{"compound": "β-Si3N4(0001) terminated with 6.0 NH2 and 6.0 NH groups per nm²", "system": "reaction N-H* + V(NMe2)4 → N-V(NMe2)3* + HNMe2 (first ligand exchange), A = 1.50 nm² per surface cell", "method": "ωB97M-V//r2SCAN+rVV10", "remark": "not checked against measurements; includes a rearrangement after desorption", "desorption energy of the gaseous product [eV]": -0.71}
{"compound": "SiO2(101) (α-cristobalite, 4.9 single silanols/nm²)", "system": "band of the Mo-O stretch of O bonded to Mo (mixed with the Si-O stretch of O bonded to Mo and Si; the higher in wavenumber of 2 such; one mode per cell) at the reacting site after the step O-MoOCl3* + H → O-MoOCl2* + HCl (earlier: MoOCl4 binds at O-H and loses Cl as HCl), in-plane cell area of 1.6 nm²", "method": "rev-vdW-DF2", "remark": "not checked against measurements; the product may have lower forms", "infrared intensity I_⊥ (per cell, field perpendicular to the surface plane) [km/mol]": 110}
{"compound": "reaction Rh(MeCp)(chd)* → Rh(chd)* + (MeCp)* on Rh(211) precovered with 7.9 O per nm²", "system": "1.78 nm² cell, chd: 1,3-cyclohexadiene", "method": "r2SCAN+rVV10//rev-vdW-DF2", "remark": "the same calculation in rev-vdW-DF2 missed its lab check on clean surfaces' barriers; the layer rearranges into a higher form than its reference, and a lower one may exist; the slab's lower magnetic state isn't used", "transition-state level on the energy profile, with the gas-phase reactant as zero [eV]": -1.42}
{"compound": "reaction Mo(NH2)Cp2* + H* → Mo(NH2)(Cp)* + CpH* on Mo/N-terminated β-Mo2N(001)", "method": "r2SCAN+rVV10//rev-vdW-DF2", "remark": "this method puts whole depositions too far uphill; an adsorbate's ring lies on the surface, and has nearly left its metal", "ΔE_r (each adsorbed species calculated separately) [eV]": -0.88}
{"compound": "interstitial H near the interface of Si3N4 on the polar faces of GaN", "system": "2.7 Å into the amorphous Si3N4 from interface 1, the Ga face, (0001), of GaN against Si3N4, bonded to 1 N at charge +2, bonded to 1 Si at charge -1", "method": "r2SCAN", "remark": "one site in one model; a metastable level in HSE06; the H stays a proton, with its electrons on the stack's own atoms; its depth differs with its charge; the same calculation in HSE06 missed its lab check", "0/-1 CTL relative to the GaN VBM [eV]": 1.99}
{"compound": "amorphous Ta2O5 with 4.7 OH groups/nm²", "system": "reacted Hf(NMe2)4 (turned into C8H26HfN4 (with H2 from the slab, on O)), coverage 0.79 × 10¹⁴ cm⁻²", "method": "r2SCAN on r2SCAN+rVV10 geometries", "remark": "one small patch, and a learned potential made the glass; the surface is metastable, as it has a lower form; other products may be lower", "ΔE_vac (adsorbate-covered minus adsorbate-free surface) [eV]": -0.80}
{"compound": "regular Si-O bond near the interface of monoclinic HfO2(001) on amorphous SiO2", "system": "0.6 Å into the amorphous SiO2 from interface 2, total charge 0, reaction: Si-O + H2 → Si-H + H-O", "method": "HISS", "remark": "one path at one site in one model; the bonds that change differ from those named; not checked against measurements", "initial-state energy on the reaction path, measured from the bare neutral site and isolated H2 [eV]": 0.00, "apparent activation energy relative to the separated neutral site and gas-phase H2 [eV]": 3.15, "formation energy of the final state from the neutral site and gas-phase H2 [eV]": 2.12}
{"compound": "gas-phase dissociative electron attachment e⁻ + Y(NH2)(NMe2)2 → Y(NMe2)2 + NH2⁻", "method": "r2SCAN-D4//ωB97X-D3(BJ)", "remark": "not checked against measurements", "thermochemical threshold at 0 K [eV]": 3.40}
{"compound": "clean InN(0001)-(2×2) with In adatoms", "system": "reaction C3H8(g) → CH(CH3)2* + H* (dissociative adsorption; CH(CH3)2 goes to the In adatom and H to the In rest atom) at an adatom and the nearest rest atom (bare In and bare In), A = 1.30 nm² per surface cell", "method": "transition-state theory on r2SCAN+rVV10", "remark": "this method missed its lab check on barriers; its electronic state is in doubt; the path was followed in a higher electronic state; the surface has already gained unpaired spins", "log10(k/s⁻¹) from the adsorbed state at 400 °C": -0.4, "log10(k/s⁻¹) from the adsorbed state at 550 °C": 1.9, "log10(k/s⁻¹) from the adsorbed state at 700 °C": 3.5}
{"compound": "clean (10-10) surface of AlN", "system": "Ge atom (in GeH3; bonded to 3 H, and to N of the surface) of reacted GeH4 (split into GeH3 (on N) and H (on Al)), coverage 1.08 × 10¹⁴ cm⁻²", "method": "HSE06 ΔSCF on r2SCAN+rVV10 geometries", "remark": "not checked against measurements; a 3p hole stands in for the 3d one; other products may be lower", "E_B(Ge 3d5/2) − E_B(Ge 3d5/2 of Ge bonded to 4 H in gas-phase GeH4) [eV]": -0.69}
{"compound": "gas-phase dissociation AsPhCl2 → AsCl2 + Ph", "method": "CCSD(T)//ωB97X-D3(BJ)", "remark": "not checked against measurements", "dissociation energy at 0 K [eV]": 3.15}
{"compound": "hydroxylated α-Al2O3(0001), with 15.3 bridging OH per nm²", "system": "band of the O-H stretch of OH bonded to two Al (one mode per cell) at the reacting site after the step O-H* + RuCp2 → O-Ru(C5H5)* + CpH, 1.4 nm² cell", "method": "PBEsol", "remark": "not checked against measurements; the product may have lower forms", "infrared intensity I_⊥ (per cell, field perpendicular to the surface plane) [km/mol]": 6.4}
{"compound": "amorphous In-Zn oxide (In:Zn = 1:2)", "system": "Zn atom (bonded to 4 O; 2.56 Å from the defect) at an O vacancy holding one H (charge +1; as H on metal; the missing O was bonded to 1 In and 3 Zn; nearest metals Zn at 1.9 Å, Zn at 2.0 Å, In at 2.3 Å, Zn at 2.6 Å and Zn at 3.4 Å)", "method": "r2SCAN", "remark": "not checked against measurements; a learned potential made the glass; without the cell's charged background, about 0.2 eV higher per unit of positive charge; with the core hole its sign may differ", "initial-state chemical shift of the Zn 1s binding energy from its mean in the defect-free film [eV]": 0.43, "Zn 1s binding energy shift in the initial-state approximation, relative to the same atom without the defect [eV]": 0.10}
{"compound": "interstitial S in the subsurface of Al/Ru-terminated RuAl(110)", "system": "1.3 S nm⁻², minimum-energy site for 2.15 Å ≤ depth ≤ 4.3 Å", "method": "RPBE on rescaled rev-vdW-DF2 geometries", "remark": "the same calculation in rev-vdW-DF2 missed its lab check on pure metals; metastable, as a structure with a displaced host atom lies lower", "S incorporation energy referenced to gaseous H2S minus H2 (negative means exothermic) [eV]": 2.67, "E_rel with respect to S_ads [eV]": 4.42}
{"compound": "thermal ALD of NiSi on Ni/Si-terminated NiSi(111) from Ni(EtCp)2, then SiHCl3, then H2", "system": "doses: 10 Pa for 2 s then 100 Pa for 10 s then 100 Pa for 10 s, with 5 s purges", "method": "a mean-field microkinetic model on r2SCAN+rVV10//rev-vdW-DF2 (worse than guessing on published processes)", "remark": "this model missed its lab check; growth from the precursor alone may be false; the model has no sink for the precursor's carbon, so any that stays limits growth; no growth of NiSi, with solid C favoured; that may be false, as this functional puts deposition too far uphill", "net GPC (Ni, 300 °C) [atoms/nm²]": 0.020, "net GPC (Si, 300 °C) [atoms/nm²]": 0.00, "net GPC (Ni, 400 °C) [atoms/nm²]": 0.13, "net GPC (Si, 400 °C) [atoms/nm²]": 0.00}
{"compound": "amorphous GeSe2", "system": "one H2O molecule", "method": "r2SCAN on r2SCAN+rVV10 geometries", "remark": "not checked against measurements; a learned potential made the glass", "median over 5 cells of the minimum solution energy (relative to the free gas, negative if bound) [eV]": -0.38}
{"compound": "rock-salt magnesia", "system": "complex formed by magnesium-site titanium and magnesium-site scandium, charge 0, spin 3/2, about C2v symmetry, nucleus: Ti with 6 O at 2.17 to 2.23 Å, part of the defect and with the most spin", "method": "r2SCAN on HSE06 geometries", "remark": "transition-metal guests' couplings missed their lab check; the orbital term is left out, and may be large; in a test radical the isotropic part was over 25% off the all-electron value", "axial component of the ⁴⁷Ti hyperfine tensor, (A∥ − a_iso)/2 [MHz]": -1.19}
{"compound": "a 6-atom Sn cluster on Ir(111)", "system": "lowest heaped or upright form", "method": "r2SCAN+rVV10", "d_min(Sn-Sn) in the cluster [angstrom]": 2.92, "shortest bond length to surface Ir [angstrom]": 2.57, "net atomic charge summed over the cluster, Bader method [e]": 2.67, "net spin magnetisation of the cluster by Hirshfeld partitioning [μB]": 0.0, "cluster adhesion energy referenced to the unrelaxed gas-phase cluster in its supported shape (positive means bound) [eV]": 16.56}
{"compound": "4H-silicon carbide", "system": "complex formed by an interstitial hydrogen atom and silicon-site titanium, polytype 4H, defect charge +1, Si position with 4-fold C coordination at 1.88-1.89 Å", "method": "r2SCAN", "Bader charge of one C atom 2.0 Å from the defect center (lower value of the 2 types at that distance) [e]": -2.45, "net Bader charge of one carbon atom located 2.0 Å from the center of the defect, for the higher-valued of 2 kinds of site there [e]": -1.93, "q_Bader(C) averaged over 2 atoms 2.1 Å from the defect center [e]": -2.46, "Si Bader charge (one atom, 3.0 Å from the defect center) [e]": 2.75, "q_Bader(Si) averaged over 3 atoms 3.1 Å from the defect center [e]": 2.74, "C Bader charge (one atom, 3.1 Å from the defect center) [e]": -2.58}
{"compound": "clean GaN(10-10) surface", "system": "reaction NH3(g) → NH2* + H* (dissociative adsorption; NH2 goes to the In atom and H to the N atom) at two bonded surface atoms (bare In and bare N), A = 1.32 nm² per surface cell", "method": "r2SCAN+rVV10", "transition-state interatomic distance of the N–In bond made in the reaction [angstrom]": 2.18, "transition-state interatomic distance of the H–N bond made in the reaction [angstrom]": 1.40, "d(N–H) at the TS (bond cleaved) [angstrom]": 1.26, "lower bound on the imaginary frequency of the transition state [cm^-1]": 1309}
{"compound": "amorphous In-Ga oxide (In:Ga = 1:2)", "system": "O atom (bonded to 2 In and 1 Ga; 2.91 Å from the defect) at an O vacancy (charge 0; the missing O was bonded to 3 Ga; nearest metals Ga at 1.5 Å, In at 2.2 Å, Ga at 2.8 Å, Ga at 2.9 Å and Ga at 3.4 Å)", "method": "HSE06 on r2SCAN geometries", "remark": "such values missed their lab check; a learned potential made the glass", "¹⁷O QCC (C_Q) [MHz]": -3.88}
{"compound": "Ni2Al3", "space_group": "P-3m1", "system": "nickel-site chromium, chemical potentials bounded by the elemental phases or spontaneous vacancy formation, competing compounds not considered", "method": "r2SCAN", "remark": "not checked against measurements", "defect formation energy of dissolved Cr, Ni-rich chemical potentials, bulk Cr reference [eV]": 2.34, "defect formation energy of dissolved Cr, Al-rich chemical potentials, bulk Cr reference [eV]": 0.75}
{"compound": "germanium (100) surface in the 2×1 reconstruction with one hydrogen atom at each end of every dimer", "system": "etch step (*Ge)2(*GeH)GeH + N2O(g) → (*Ge)2GeH-O-*GeH + N2(g) (N2O inserting O into the Ge-Ge dimer bond), simulation cell of 1.28 nm²", "method": "r2SCAN+rVV10", "remark": "not checked against measurements", "adsorption energy of the pre-reaction complex (negative if exothermic) [eV]": -0.15, "overall reaction energy (isolated reactants to isolated products) [eV]": -2.86, "reaction energy before product desorption (relative to isolated reactants) [eV]": -2.97, "desorption energy of the gas-phase product [eV]": 0.10}
{"compound": "the aqueous conversion of [Bi(C2O4)2(H2O)3]⁻ (distorted pentagonal bipyramidal, singlet, ligand bound by 4 carboxyl O) to [Bi(C2O4)2(H2O)]⁻ (square pyramidal, singlet, ligand bound by 4 carboxyl O)", "system": "balanced by liquid water; ligand, in any protonation state: oxalate", "method": "ωB97M-V/SMD//B3LYP-D4 with no outer waters", "remark": "not checked against measurements", "standard Gibbs energy change (ΔG°, 25 °C) [kJ/mol]": -11.5}
{"compound": "(Zn, Hf) co-doped layered hexagonal Al0.75Sc0.25N with 2.08% Zn and 2.08% Hf on the cation sites, layers held flat", "system": "0 GPa, Al34Sc12HfZnN48 quasirandom supercell, single configuration", "method": "r2SCAN", "remark": "not checked against measurements", "ΔE relative to wurtzite [meV per formula unit]": 120.9}
{"compound": "GaN (wurtzite), Sr content 12.5% and Hf content 12.5% of cation sites", "system": "σ = 0, Ga36Sr6Hf6N48 SQS (one configuration), lowest path found for P reversal of 48 f.u., no constraint on the path", "method": "HSE06 on r2SCAN+rVV10 geometries", "remark": "not checked against measurements", "energy barrier for polarization reversal [meV per formula unit]": 61.1}
{"compound": "SiO2/4H-SiC (polar faces)", "system": "Si atom (bonded to 3 O at 1.62 to 1.67 Å and 1 Si at 2.49 Å; 1.3 Å from the defect's centre; 4.6 Å into the amorphous SiO2 from the interface at the C face (000-1) of 4H-SiC) at an O vacancy (charge 0; 4.3 Å into the amorphous SiO2 from the interface at the C face (000-1) of 4H-SiC) in a stack", "method": "HSE06", "remark": "one small model of the interface", "IAO-derived net atomic charge q(Si) in the ground state [e]": 1.43}
{"compound": "gas-phase dissociative ionization e⁻ + SeMe(tBu) → Se(tBu) + CH3⁺ + 2 e⁻", "method": "CCSD(T)//ωB97X-D3(BJ)", "remark": "not checked against measurements", "thermochemical threshold at 0 K [eV]": 12.46}
{"compound": "InGaZnO4", "system": "recoiling O atom, layered, Ga/Zn-ordered structure, axes b < a < c, bonded to 2 Ga and 2 Zn, 182-atom cell at 0 K, kicked about 3° off [010], 33° from pointing at a bonded neighbour, on a line that passes 0.2 Å from the O atom 3.3 Å ahead, one trajectory after a recoil of 17.2 eV", "method": "r2SCAN molecular dynamics", "remark": "may be off, as a trajectory didn't conserve energy well", "PKA displacement at t = 3.12 fs [angstrom]": 0.44, "PKA displacement at t = 3.91 fs [angstrom]": 0.55, "PKA displacement at t = 5.5 fs [angstrom]": 0.75, "PKA displacement at t = 9.03 fs [angstrom]": 1.10, "PKA displacement at t = 13.18 fs [angstrom]": 1.44, "PKA displacement at t = 18.38 fs [angstrom]": 1.86}
{"compound": "near-interface Si vacancy in Si4O5N2/Si(001)", "system": "z = 3.4 Å into Si, with z = 0 at interface 1", "method": "TASK", "remark": "one site in one model; one charge is only metastable; a nearby site is lower; a lower state of another sort isn't counted; a broken-symmetry spin state; the same calculation in HSE06 missed its lab check", "defect level (+1/0) above E_V of silicon [eV]": -0.18}
{"compound": "zinc-blende gallium(III) phosphide", "space_group": "F-43m", "system": "gallium-site tantalum, net magnetization 2 μB (q = 0), 1 μB (q = -1)", "method": "r2SCAN", "remark": "the spin is unsure", "generalized coordinate change ΔQ, charge states 0/-1 [amu^½ Å]": 0.91, "ΔR_max between charge states 0 and -1 [angstrom]": 0.05}
{"compound": "the gas-phase protolysis Pt(CH3)(cod)I + HI → Pt(cod)I2 + CH4", "system": "cod: 1,5-cyclooctadiene", "method": "r2SCAN-D4//ωB97X-D3(BJ)", "remark": "the same calculation in ωB97M-V missed its lab check on activation energies", "activation enthalpy ΔH‡ at 298 K for the singlet pathway from isolated reactants [kJ/mol]": 40.3}